| formula | system | theory | remark | result |
|---|---|---|---|---|
| dissociation of adsorbed MoO2Cl2 into adsorbed MoOCl2 and O on NH-precovered Mo(110) (7.1 NH per nm²) | surface cell area 1.12 nm² | optB88-vdW//rev-vdW-DF2 | the same calculation in rev-vdW-DF2 missed its lab check on clean surfaces' barriers; the layer has a lower arrangement that the search missed; the layer rearranges into a higher form than its reference, and a lower one may exist; the search may have missed a lower arrangement of the layer | ETS − E(gas-phase reactant) -3.91 eV; change in apparent activation energy relative to the clean surface, both measured from the gas phase 0.80 eV |
| the reaction Ru(acac)3* → Ru(acac)2* + acac* on Ru(0001) precovered with 0.6 acac per nm² | 1.59 nm² cell, acac: acetylacetonate | optB88-vdW//rev-vdW-DF2 | the same calculation in rev-vdW-DF2 missed its lab check on clean surfaces' barriers; the barrier may be too high, as the path starts above the reactants' lowest state; any barrier to entering the layer is left out; DFT didn't follow the whole path | ETS − E(gas-phase reactant) -2.26 eV |
| N2H4(ads) → NH2NH(ads) + H(ads) on acetylacetonate-covered Rh(111) (1.3 ligands/nm²) | 1.57 nm² cell, acac: acetylacetonate | optB88-vdW//rev-vdW-DF2 | the same calculation in rev-vdW-DF2 missed its lab check on clean surfaces' barriers; any barrier to entering the layer is left out | ETS − E(gas-phase reactant) -0.80 eV |
| the reaction O2* → 2 O* on Ir(111) precovered with 9.7 O per nm² | 1.03 nm² cell | RPBE//rev-vdW-DF2 | the barrier may be too high, as the path starts above the reactants' lowest state; the layer rearranges into a higher form than its reference, and a lower one may exist; the search may have missed a lower arrangement of the layer; any barrier to entering the layer is left out | ETS − E(gas-phase reactant) 0.79 eV |